Simulation summary

r2SCAN meta-GGA predicts that BaSrY2O5 (#2) (ε_biax = +0.75% in the (001) plane) has a unit cell dimension a of 6.520 angstrom, a b-axis lattice constant of 6.573 angstrom, a c of 8.171 angstrom, a density ρ of 5.294 g cm⁻³, a nearest-neighbor distance averaged over all atoms of 2.324 angstrom and a d_min(Y–first shell) of 2.207 angstrom.
HSE06 hybrid DFT gives Cs2AuBi (#63) (ε_biax = +1.5% in the (100) plane) a unit cell dimension a of 11.87 angstrom, a b-axis lattice constant of 8.230 angstrom, a c of 7.607 angstrom, a density ρ of 6.005 g cm⁻³, a nearest-neighbor distance averaged over all atoms of 3.260 angstrom and a d_min(Bi–first shell) of 2.754 angstrom.